Calculated properties

## amorphous SiO₂ film surface with an areal OH density of 4.1/nm², reaction Mo(MeCp)(CO)2(NO) → Mo(MeCp)(CO)(NO)* + CO (Mo(MeCp)(CO)2(NO) = dicarbonyl(methylcyclopentadienyl)(nitrosyl)molybdenum) at a full inhibitor layer of acetic acid (bound by AcOH + OH* → C2H3O2* + H2O; 3.4 per nm²), less one molecule per cell,, 1.45 nm² cell, gas at 10 Pa
transition-state theory on r2SCAN+rVV10 results
remark: not checked against measurements; an unconfirmed saddle; one patch of a glass that a learned potential made; the slab has a lower form; with estimated vibrations
log10 of the net turnover frequency in s⁻¹ at 150 °C, neglecting competing reactions: -15.6
log10 of the net turnover frequency in s⁻¹ at 250 °C, neglecting competing reactions: -13.0
log10 of the net turnover frequency in s⁻¹ at 350 °C, neglecting competing reactions: -11.2